First-principles data

r²SCAN run on Pt5SiAs in P4/mmm finished: shortest Pt–Si bond length = 2.44 Å, shortest Pt–As bond length = 2.76 Å
r²SCAN run on LaMg6Zn6 in Immm, no. 71 finished: closest Zn–Zn contact distance = 2.69 Å, shortest Mg–Zn bond length = 2.79 Å, closest Mg–Mg contact distance = 2.84 Å, shortest La–Mg bond length = 3.30 Å